GeTaSi₂C₃Sn [Cm] | PET-MAD-S 1.6 (machine-learned potential) | B0: 144 GPa
SrAu₂AgZn₂ [P3̄m1] | PBEsol | B0: 72 GPa
Cu₂CdSiS₃Se [Cm] | PBEsol | B0: 81 GPa
SrMgPdGe₂ [I4̄m2] | PBEsol | B0: 73 GPa